Mg in place of one Si atom in the top plane of the Si-terminated C49-TiSi2(021) surface, axes a < c < b / r²SCAN+rVV10 on rescaled rev-vdW-DF2 geometries (remark: the same calculation in rev-vdW-DF2 missed its lab check on pure metals; the real surface would probably be partly covered by its own adatoms; metastable, as the impurity lies lower away from the site) / substitution energy (Mg taken from solid Mg, Si returned to solid Si) 0.09 eV / segregation energy (from the like site 5.4 Å deep, negative if this site is favored) -1.17 eV